First-principles data

With r2SCAN+rVV10 with HSE06 band edges, we obtain for Cl on O's site in S2I2O11 [P21/c] (site 4e at 0.08 0.67 0.68) a donor level (0/1+) above Ev of 2.97 eV, a donor level (0/1+) below Ec of 1.36 eV, an acceptor level (1−/0) above Ev of 3.29 eV and an acceptor level (1−/0) below Ec of 1.05 eV.